Task: estimate the PBE+D3(BJ) result for a neutral vacant W site (Va(W)) in S1 Se3 Ta1 W1 [No. 156] (cell size N_atoms = 24).
Answer: density of states within about 0.4 eV of the Fermi energy 0.661 states/eV per atom

Task: estimate the SCAN result for C1 S1 Ti2 [No. 194].
Answer: density of states within about 0.4 eV of the Fermi energy 0.303 states/eV per atom

Task: estimate the DFT-PBEsol result for Rh substituting for Ru in Ru [Fm-3m] (1 in 27).
Answer: density of states within about 0.4 eV of the Fermi energy 1.010 states/eV per atom

Task: estimate the DFT-r2SCAN result for Pd-site Pt (Pt(Pd)) in pyrite-type PdAs2 (sublattice concentration 1/8).
Answer: density of states within about 0.4 eV of the Fermi energy 0.192 states/eV per atom